DFT results

[r2SCAN] tetragonal moly disilicide (I4/mmm), tin incorporated on the molybdenum sublattice (Sn_Mo) (remark: not checked against measurements; may not be converged with the cell's size): formation energy relative to that of Sn's most stable site (extreme Mo-rich limit, where a native defect costs no energy) = 7.95 eV, formation energy relative to that of Sn's most stable site (extreme Si-rich limit, where a native defect costs no energy) = 0.00 eV, formation energy relative to that of Sn's most stable site (chemical potentials midway between their two extremes) = 3.53 eV
[PBEsol] orthorhombic titanium disilicide (Fddd), tin incorporated on the titanium sublattice (Sn_Ti), a < b < c axis setting (remark: not checked against measurements): formation energy relative to that of Sn's most stable site (extreme Ti-rich limit, where a native defect costs no energy) = 4.21 eV, formation energy relative to that of Sn's most stable site (extreme Si-rich limit, where a native defect costs no energy) = 0.00 eV, formation energy relative to that of Sn's most stable site (chemical potentials midway between their two extremes) = 1.56 eV